DFT results

TiTaPt2Al4 [Pmm2, orthorhombic], neutral v_Pt (next to 6 Al, 2 Pt, 2 Ta and 2 Ti), 32-atom supercell, referenced to the pure elements by vdW-DF2 (remark: doubtful: it includes the strain energy of another functional's geometry) => E_f 1.85 eV
Co2PtNiAl2(1 1 0) slab [P4mm, tetragonal], 3.9-Å-thick slab by DFT (PBEsol) => surface energy 2.17 J m-2
1T-titanium(IV) sulfide [P-3m1, trigonal], Ru_Ti, 1 in every 9 substituted by PBEsol+SOC (remark: doubtful: the moment doesn't fit the electron count, so bands are partly filled on this k-mesh) => total spin magnetic moment of the cell 0.939 μB, maximum spin magnetic moment on a single atom 0.428 μB, maximum absolute site-resolved orbital moment m_orb 0.052 μB
TaPt4(0 0 1) slab [I4/m, tetragonal], 11.7-Å-thick slab by HSE06 hybrid DFT => calculated bandgap energy 0.00 eV
Sc3CP [Cmcm, orthorhombic], N_C, 1 in every 6 substituted by PET-MAD-S 1.6 (machine-learned potential) => substitution energy E_sub -2.51 eV
ordered Zn0.5Cd2.5BPO7 [P1, triclinic] by DFT (PBEsol) => E_form -1.85 eV per atom
Mg4Zn2CoNiF16 [P-1, triclinic] by DFT-LDA => total magnetic moment per atom 0.21 Bohr magnetons per atom
TaW3N4 [P-6m2], (11-20) surface, 7.2 Å film by r2SCAN meta-GGA => work function 4.57 eV
Pt2Pd [I4/mmm], Co substituting for Pt, 1 in 18 by DFT (PBEsol) => electronic DOS in a window of about ±0.4 eV centered on the Fermi energy 1.495 states/eV per atom, DOS spin polarization near EF -8.92 %, maximum spin magnetic moment on a single atom 2.171 μB
RbCdGeAs2 [P-1], (001) surface, 12.2 Å film by DFT (PBEsol) => ionization energy 4.13 eV
α-NiMoO4 [C2/m], Ga substituting for Ni (site 1 of 2), 1 in 4 by TASK => total spin magnetic moment of the cell 4.986 μB, maximum spin magnetic moment on a single atom 1.662 μB
Mg3In2Ga [Cmmm, orthorhombic] by r2SCAN meta-GGA => cell volume per atom 21.3 Å³/atom
BaMgAu [P-6m2], Sr substituting for Ba, 1 in 8 by r2SCAN+SOC => electronic DOS in a window of about ±0.4 eV centered on the Fermi energy 0.688 states/eV per atom
BaNiAuP(1 0 0) slab [P4/nmm, tetragonal], 3.9-Å-thick slab by DFT (PBEsol) => surface energy 0.86 J m-2
Ca2NiAgC [P4/mmm], neutral Ag vacancy, 30-atom cell by r2SCAN meta-GGA => electronic DOS in a window of about ±0.4 eV centered on the Fermi energy 0.378 states/eV per atom
BaPtGe3(1 0 0) slab [I4mm, tetragonal], 9.1-Å-thick slab by DFT (PBEsol) => work function 3.84 eV
ordered Mg0.375Cd0.375Zn0.25Se [P-4, tetragonal], Sb_Cd (site 2 of 2), 1 in every 6 substituted by DFT-LDA (remark: doubtful) => total spin magnetic moment of the cell 0.333 μB, maximum spin magnetic moment on a single atom 0.217 μB
HfSn2PtS8 [P3m1], Se substituting for S (site 6 of 8), 1 in 24 by r2SCAN+rVV10 => substitution energy E_sub 0.31 eV
MgAuSb(1 1 0) slab [F-43m, cubic], 13.7-Å-thick slab by r2SCAN meta-GGA => average nearest-neighbour interatomic distance 2.747 Å, film thickness (nucleus to nucleus) 11.79 Å, shortest interatomic distance 2.616 Å
Hf2Co5B4 [Fmmm], Au substituting for Co (site 1 of 3), 1 in 15 by PET-OMat-S (machine-learned potential) => substitution energy E_sub 2.79 eV
CoAuAgSn2(11-20) slab [P3m1, trigonal], 8.7-Å-thick slab by DFT-LDA => total magnetic moment per atom 0.07 Bohr magnetons per atom
ordered PtSe1.2Te0.8 [P-1, triclinic], As_Se (site 2 of 3), 1 in every 12 substituted by HSE06 hybrid DFT (remark: doubtful: it includes the strain energy of another functional's geometry) => substitution energy E_sub 0.07 eV
TaAsTe(1 0 0) slab [Immm, orthorhombic], 7.1-Å-thick slab by vdW-DF-C09 (remark: doubtful: it includes the strain energy of another functional's geometry) => surface energy 1.39 J m-2
HfNi3Zn2 [P-3m1], Cu substituting for Zn (next to 3 Hf, 8 Ni and 3 Zn), 1 in 12 by r2SCAN meta-GGA => substitution energy E_sub 0.42 eV
Mn3FeNi2(1 1 0) slab [P4/mmm, tetragonal], 8.1-Å-thick slab by r2SCAN meta-GGA => electronic DOS in a window of about ±0.2 eV centered on the Fermi energy 0.425 states/eV per atom, DOS spin polarization near EF -24.03 %, maximum spin magnetic moment on a single atom 3.890 μB
WMn4Ru [F-43m], Ti substituting for W, 1 in 4 by BLYP (remark: doubtful: the average over energy may be far from the value at the Fermi level itself, and can even change the other way) => electronic DOS in a window of about ±0.4 eV centered on the Fermi energy 1.172 states/eV per atom
Ni7B3 [P63mc], neutral B-on-Ni antisite (site 2 of 3), 40-atom cell by DFT (PBEsol) => electronic DOS in a window of about ±0.4 eV centered on the Fermi energy 0.635 states/eV per atom
MoWPt4Si6 [Pm] by MACE-MPA-0 (machine-learned potential) => bulk modulus B0 212 GPa
CaRhAl5 [P4/mmm, tetragonal], Ga_Al (12-fold site), 1 in every 20 substituted by HSE06 hybrid DFT (remark: doubtful) => electronic DOS in a window of about ±0.4 eV centered on the Fermi energy 0.296 states/eV per atom
Mg2LaAg [F-43m, cubic], neutral v_Mg (next to 4 Ag and 4 Mg), calculated in a cell of 64 atoms by r2SCAN+SOC => electronic DOS in a window of about ±0.4 eV centered on the Fermi energy 0.608 states/eV per atom
SrAl2H2 [P-3m1], (11-20) surface, 13.5 Å film by vdW-DF2 (remark: doubtful: it includes the strain energy of another functional's geometry) => surface energy 1.00 J m-2
TiMnIrSn(1 1 0) slab [F-43m, cubic], 4.4-Å-thick slab by PET-OMat-S (machine-learned potential) => surface energy 1.36 J m-2